Simulation summary

- Sc6Hf2N7 (space group P-1): r²SCAN enthalpy of formation -2.03 eV/atom
- MgCd3Sb8Si2Br16 (space group P3m1, No. 156): r2SCAN+rVV10 enthalpy of formation -0.74 eV/atom